Simulation summary

At the HSE06 level, interstitial Ag in ferroelectric orthorhombic HfO2 (remark: the guest may have taken a host atom's site; this charge state isn't settled) shows a nearest-neighbor Ag-O distance (charge state -2) of 2.33 Å.
According to HSE06, interstitial Ag in bixbyite Y2O3 (remark: the guest may have taken a host atom's site) has a nearest-neighbor Ag-O distance (charge state -1) of 2.24 Å.
According to DD-RSH-CAM, an Ag dopant on a La site in hexagonal La2O3 (remark: this charge state isn't settled) has a nearest-neighbor Ag-O distance (charge state +4) of 1.96 Å, a magnitude of the Ag displacement from its lattice site for defect charge +4 of 0.84 Å, a nearest-neighbor Ag-O distance (charge state +3) of 1.96 Å and a magnitude of the Ag displacement from its lattice site for defect charge +3 of 1.07 Å.
According to DD-RSH-CAM, interstitial Ag in B1 MgO has a nearest-neighbor Ag-O distance (charge state +3) of 1.86 Å, a nearest-neighbor Ag-O distance (charge state +2) of 1.91 Å, a nearest-neighbor Ag-O distance (charge state +1) of 2.01 Å, a nearest-neighbor Ag-O distance (charge state 0) of 2.18 Å and a nearest-neighbor Ag-O distance (charge state -1) of 2.27 Å.
According to HSE06, interstitial Ag in rutile TiO2 (space group P4_2/mnm, no. 136) has a nearest-neighbor Ag-O distance (charge state +3) of 1.90 Å and a nearest-neighbor Ag-O distance (charge state +1) of 2.10 Å.